hafnium oxide (HfO₂) (Pca2₁), decohesion between adjacent (010) planes, polar orthorhombic structure, axes b < c < a, cut between atomic planes 0.71 Å apart, with O outermost on both sides by r²SCAN -> traction (at a rigid opening of 1.4 Å) 18.1 GPa, traction (at a rigid opening of 1.9 Å) 8.38 GPa, traction (at a rigid opening of 2.6 Å) 2.88 GPa, traction (at a rigid opening of 3.6 Å) 0.64 GPa
α-quartz SiO2 (P3221), Mg on Si's site next to S on O's site, charge -1, spin 1/2, about C1 symmetry, nucleus: S with 1 Si at 2.08 Å and 1 Mg at 2.53 Å, part of the defect and with the most spin by PBEsol on HSE06 geometries (remark: the sign means little, as η is near 1) -> quadrupole coupling eQVzz/h of ³³S -32.8 MHz